TASK on r2SCAN+rVV10 geometries gives a shorted capacitor of polar (Pca21) Hf0.5Zr0.5O2 (001) between W(110) electrodes (8 cation planes thick, ordered alloy, bcc W strained to fit the film, abrupt single-domain model, polarization counted from cubic fluorite, with Al in place of all the outermost cations and 1/2 O removed for each outermost cation at its top interface, at the bottom electrode) (remark: the same calculation in r2SCAN+rVV10 missed its lab check; includes any change in the interface's bonding) a change in the electron barrier on polarization switching (pointing away from the electrode minus toward it) of -0.59 eV.
LDA on r2SCAN+rVV10 geometries gives an orthorhombic (Pca2_1) HfO₂(001) ferroelectric capacitor with V(110) electrodes at zero bias (8-cation-plane slab, vanadium in the bcc structure strained in plane to fit the ferroelectric, abrupt interfaces, no domain walls, polarization taken relative to the cubic CaF2-type phase) (remark: the same calculation in r2SCAN+rVV10 missed its lab check; includes any change in the interface's bonding) a change in the electron barrier on polarization switching (pointing away from the electrode minus toward it) of 0.20 eV.
r2SCAN+rVV10 predicts that an orthorhombic (Pca2_1) HfO₂(001) ferroelectric capacitor with Mo(110) electrodes at zero bias (8 cation planes thick, bcc Mo strained to fit the film, abrupt single-domain model, polarization counted from cubic fluorite, with 1/2 O added and 1/2 H added for each outermost cation at its top interface, at the bottom electrode) (remark: this method missed its lab check; includes any change in the interface's bonding) has a change in the electron barrier on polarization switching (pointing away from the electrode minus toward it) of -0.50 eV and an effective screening length of -0.040 Å.
r2SCAN+rVV10 predicts that (0001)-oriented wurtzite Ga₀.₆₇Sc₀.₃₃N between shorted (111)-oriented copper electrodes (sharp-interface monodomain model, 8 cation planes, ordered supercell with zigzag minority-cation chains, Cu (fcc, Fm-3m) strained to the film's in-plane cell) (remark: this method missed its lab check; includes any change in the interface's bonding) has a change in the electron barrier on polarization switching (pointing away from the electrode minus toward it) of -0.03 eV and an effective screening length of -0.001 Å.